Simulation summary

Formula & Symmetry & Functional & Energy of formation [eV per atom] \\
\hline
YNiSiN & P4/nmm & LDA & -1.37 \\